| Crystal | Symmetry | Case | Method | Formation energy [eV] |
|---|---|---|---|---|
| NbMoVS6 | - | neutral vacant S site (next to 2 Mo and 1 V) in a sheet, 27-atom cell, μi = μi(pure element) | DFT (PBEsol) | 2.69 |
| tetragonal ZnNi3Ca2Si4 | P-4m2, #115 | neutral vacant Si site (site 3 of 3), 30-atom cell, μi = μi(pure element) | DFT (r2SCAN) | 1.98 |